{"formula": "regular Hf-O bond near the interface of HfO2/nitrided SiO2 on Si(001)", "case": "1.1 Å into the amorphous SiO2 from interface 2, the first interface of SiO2 with HfO2, total charge 0, reaction: Hf-O + H2O → Hf-OH + H-O", "xc": "HSE06 hybrid DFT", "remark": "one path at one site in one model; the end is hardly a minimum; not checked against measurements", "relative energy of the final state (zero: separated neutral site and H2O gas molecule) [eV]": 2.02}